With DFT (r2SCAN), we obtain for an O atom (bonded to 2 Ga and 2 Zn; to 1 Ga and 2 Zn without the defect; 2.59 Å from the defect) at interstitial H (charge -1; as H on metal; nearest metals Zn at 1.6 Å, Zn at 1.8 Å, Ga at 3.1 Å, Ga at 3.2 Å and Zn at 3.3 Å) in amorphous ternary oxide containing gallium and zinc in a mole ratio of 1 to 1 (remark: not checked against measurements; a learned potential made the glass; usually not the lowest form at this charge; without the cell's charged background, about 0.2 eV higher per unit of positive charge; with the core hole its sign may differ) an initial-state ΔBE(O 1s) vs. the O mean in the defect-free film of -0.06 eV and an initial-state oxygen 1s core-electron binding energy minus that of the same atom without the defect of 0.35 eV.